DFT results

Task: estimate the HSE06 on r²SCAN geometries result for an O atom (bonded to 4 In; 3.36 Å from the defect) at interstitial H (charge +1; as a hydroxyl; nearest metals In at 2.5 Å, In at 2.5 Å, In at 2.6 Å, In at 3.1 Å and Ga at 3.3 Å) in amorphous phase of In-Ga-Zn-O with 3:2:1 cation stoichiometry (remark: such values missed their lab check; a learned potential made the glass).
Answer: quadrupole coupling C_Q of ¹⁷O 2.31 MHz

Task: estimate the LAK on r²SCAN geometries result for an O atom (bonded to 3 Ga; 3.62 Å from the defect) at interstitial H (charge +1; as a hydroxyl; nearest metals Ga at 2.3 Å, Ga at 2.4 Å, Ga at 2.7 Å, Ga at 3.0 Å and Ga at 3.0 Å) in amorphous phase of In-Ga-Zn-O with 1:4:1 cation stoichiometry (remark: such values missed their lab check; a learned potential made the glass).
Answer: quadrupole coupling C_Q of ¹⁷O 4.47 MHz

Task: estimate the LAK on r²SCAN geometries result for an O atom (bonded to 4 In at 2.11 to 2.26 Å) in amorphous InGaO_x (In/Ga = 2/1) (defect-free, quenched sample 6) (remark: such values missed their lab check; a learned potential made the glass).
Answer: quadrupole coupling C_Q of ¹⁷O 1.37 MHz